Crystal, Space group, Functional, Remark, Mixing energy relative to ZrHg and PdHg in the P4/mmm structure [meV atom⁻¹]
ZrPdHg2, P4/mmm, DFT-HSE06, doubtful: it includes the strain energy of another functional's geometry, 64.94
ZrPd3Hg4, I4/mmm, MACE-MPA-0 (machine-learned potential), doubtful: the cell and its end members may not have kept one structure, 80.12